Computed values

Crystal	Symmetry	Case	Theory	Remark	Ionization potential (IP) [eV]
(110)-oriented NaCl-type barium polonide surface	-	d_slab = 10.0 Å	HSE	-	4.3
Bi1 In1 S1	C2/m	freestanding sheet, 5 layers thick	vdW-DF-cx	-	4.9
(100)-oriented Al1 N2 Y1 surface	Pna21	d_slab = 11.9 Å	optB88-vdW	-	3.2
(11-20)-oriented Pt1 Te1 Y2 surface	R-3m	d_slab = 4.1 Å	HSE	-	3.6
(001)-oriented As1 Ir1 Te1 surface	P213	d_slab = 15.4 Å	mBEEF	-	5.2
(010)-oriented Cd3 Se2 Te1 surface	Imm2	d_slab = 19.8 Å	vdW-DF-cx	-	5.4
LiCNS	Pnma	(010) surface, 5.4 Å film	vdW-DF3-opt2	doubtful: the cells may differ in a second way, such as a distortion that only some of them made, so their differences needn't come from the stated change	6.6
(100)-oriented Al2 Ga1 In3 N6 surface	C2	d_slab = 9.9 Å	rev-vdW-DF2	-	5.4
Ca2 Cl2 S1	R-3m	freestanding sheet, 3 layers thick	LDA	-	7.4
KNa2VO4	I-42m	(100) surface, 8.6 Å film	HSE03	-	7.0
(11-20)-oriented F6 Sr1 Zn2 surface	P-31m	d_slab = 8.0 Å	HISS	-	10.1
S1 Se1 Sn1	C2/c	freestanding sheet, 3 layers thick	r²SCAN+rVV10	-	6.6
(11-20)-oriented 2H-barium nickelate surface	-	d_slab = 5.6 Å	r²SCAN+rVV10	-	4.8
Mo1 Re1 S4	Pm	freestanding sheet, 2 layers thick	optPBE-vdW	-	4.9
(110)-oriented Al2 Bi1 Sb1 surface	I-42d	d_slab = 17.7 Å	LDA	-	4.8
(010)-oriented As3 B1 Ga3 N1 surface	Cm	d_slab = 5.5 Å	r²SCAN	-	5.2
ZrWMoS6	-	sheet	r²SCAN	-	6.3
(11-20)-oriented Ag1 As2 Au1 Ba2 surface	P-6m2	d_slab = 4.5 Å	v2-sregTM	-	3.3
phosphorus	P-3m1	freestanding sheet, 3 layers thick	LDA	-	5.2
(100)-oriented Cd3 Se4 Sn1 surface	I-42m	d_slab = 15.6 Å	HSE	-	5.4
(010)-oriented beta-silver gallium oxide surface	-	d_slab = 10.6 Å	r²SCAN	-	6.3
(11-20)-oriented As1 Bi1 Na6 surface	P-6m2	d_slab = 5.2 Å	r²SCAN	-	2.9
(100)-oriented K1 La1 Na1 Nb1 O5 surface	P4/nmm	d_slab = 8.6 Å	r²SCAN+rVV10	-	4.7
(100)-oriented Cd1 O2 Zn1 surface	Pna21	d_slab = 14.7 Å	optPBE-vdW	-	5.7